Simulation summary

Ir at the coincidence interface of Cu(111) with β-Si3N4(0001), one solute atom per 0.50 nm², matched at 9:1 surface cells, rotated by 0°, Si3N4 strained by -0.3% and -0.3%
functional: DFT (r2SCAN)
remark: not checked against measurements; an idealized interface, with no sites tried inside the Si3N4; the conductor would break within itself first; the fracture surfaces are metastable
free-surface segregation energy from a substitutional site in bulk Cu (negative if bound) (solute on the Cu fracture surface): 0.06 eV